The (11-20) facet of CdHgTe2 (P3m1, #156) (9.2 Å film) was studied in hybrid DFT (HSE06), where its ionization energy equals 5.66 eV.

The (110) facet of AuMnZn2 (P4/mmm, #123) (7.8 Å film) was studied in PET-OMat-S (machine-learned potential), where its γ_surf equals 1.11 J m⁻².

Measurements on SiO2 (amorphous) find an ionisation energy of 9.4 eV. Within PBE+D3(BJ), the (110) facet of stishovite (silica) (14.7 Å film) is found to have an ionization energy of 7.72 eV.

Ge3N8Si3 (R3, #146) was studied in MACE-MPA-0+D3(BJ) (machine-learned potential), where its bulk elastic modulus equals 224 GPa.

Within DFT (PBE), AlIn (P4/mmm) is found to have a cell volume per atom of 22.0 A^3/atom.

Within rev-vdW-DF2, iron phosphorus trisulfide (C2/m, #12) is found to have a calculated band-gap energy of 0.00 eV.

Within DFT (r2SCAN), a (0001) surface slab of Co2Fe3 (about 8 Å thick ({111} on the underlying cubic axes), with Ni for the outermost Co) is found to have a net magnetization of 2.26 Bohr magnetons per atom.

The (11-20) facet of ILa2Ni2 (P-6m2, #187) (6.1 Å film) was studied in DFT (LDA), where its γ_surf equals 1.14 J m⁻².

Within DFT (r2SCAN), the (100) surface of In2AlAs3 (I-4m2) (4.2 Å film) is found to have an ionization energy of 5.42 eV.

MoCrO5S (Pm) was studied in PBE+D3(BJ), where its bulk elastic modulus equals 19 GPa.

Within SevenNet-0+D3(BJ) (machine-learned potential), a P-on-Se substitution in zirconium diselenide (P-3m1, #164) (under +0.75% of biaxial strain in the (0001) plane, 1 in 18) is found to have a substitution energy E_sub of 1.41 eV.

Within DFT (r2SCAN), the (11-20) facet of Cd2Hg2SeTe3 (R3m, #160) (11.6 Å film) is found to have an EA of 4.45 eV.

D022 tantalum trialuminide (I4/mmm, #139) was studied in DFT (PBEsol), where its DOS near EF (about ±0.2 eV) equals 0.157 states/eV per atom and its ⟨vF⟩ equals 3.499 10⁵ m/s.

A neutral O interstitial in LiYCu4 (F-43m) (24-atom cell, from the pure elements) was studied in DFT (LDA) (remark: doubtful: it includes the strain energy of another functional's geometry), where its formation energy equals -3.81 eV.

HfHgO3 (R32, #155) was studied in MACE-MPA-0 (machine-learned potential), where its elastic stiffness c44 equals 16.78 GPa, its ω_max(Γ) of the simulation cell equals 729.6 cm⁻¹, its VRH Poisson's ratio equals 0.253, its longitudinal sound velocity vl (polycrystalline) equals 2.998 km/s, its polycrystalline transverse sound velocity equals 1.724 km/s and its elastic-constant Debye temperature TD equals 228.8 K.

Within r2SCAN+D3(BJ), an atomically thin sheet of S3SeSn2 (Cm, #8) (3 layers) is found to have a cleavage energy of 0.30 J m⁻².